DFT results

## B-type yttrium sesquioxide, (401) facet
r²SCAN results
surface energy: 1.07 J/m2
lab value: Y2O3 (monoclinic, C2/m): mean surface energy = 2.78 J/m² (surface enthalpy)

## CoNi7Si8 in P-1
r2SCAN+rVV10 results
elongation of the equilibrium shape: 1.13
flatness of the equilibrium shape: 1.04
mean surface energy of the equilibrium shape: 2.25 J/m²
formation energy of a 5 nm particle: -0.279 eV per atom
sphericity of the equilibrium shape: 0.95

## CaZnBi2 in I4/mmm
r2SCAN+rVV10 results
bulk modulus: 42 GPa

## CsBiSiS4 in P2_1/c
r2SCAN+rVV10 results
density: 4.24 g/cm³
energy above competing phases: -30 meV/atom
cohesive energy: 3.87 eV/atom
lab value: density = 4.225 g/cm³ (monoclinic, 153 K, from X-ray cell)

## Zr3CdO in Cmcm
r²SCAN results
bulk modulus: 131 GPa

## In2SnS in I-42d, Ga_i defect
a hydrogen-like model (on r2SCAN+rVV10's band mass) results
remark: a hydrogen-like estimate
defect's donor level, below the conduction-band bottom: 0.00 eV
defect's deepest level, from the nearer band edge: 0.00 eV

## Ba2Nd2Cu2Ti2O11 in P4/mmm
r²SCAN results
energy of formation: -2.92 eV/atom

## Hf4GaN2 in P63/mmc
r²SCAN results
bulk modulus: 181 GPa

## Zr2SeS2 in Fddd
r2SCAN+rVV10 results
mean surface energy of the equilibrium shape: 0.79 J/m²
share of the equilibrium shape on its main form of face: 36 %
flatness of the equilibrium shape: 1.021
elongation of the equilibrium shape: 1.16
formation energy of a 5 nm particle: -1.642 eV per atom

## La2Cu2Ge3 in Cmcm, (041) facet
r²SCAN results
work function: 2.85 eV

## Sr2PdAl2 in Immm, (100) facet
r²SCAN results
work function: 1.85 eV

## cadmium metagermanate (CdGeO3) in C2/c
r²SCAN results
density: 5.94 g/cm³
energy above competing phases: 5 meV/atom
cohesive energy: 4.33 eV/atom
lab value: density = 5.7 g/cm³ (diopside type, direct density measurement)

## BaMg2Au3 in Cmcm
r²SCAN results
net moment: 0.00 μB/atom

## ScMoO4 in Pbcn
r2SCAN+U results
calculated least direct gap: 1.22 eV

## AgInSiSe4 in I-4
r2SCAN+rVV10 results
density: 5.01 g/cm³
energy above competing phases: 15 meV/atom
cohesive energy: 3.57 eV/atom

## Zr4PdSi in P4/mcc, (201) facet
r²SCAN results
surface energy: 1.98 J/m2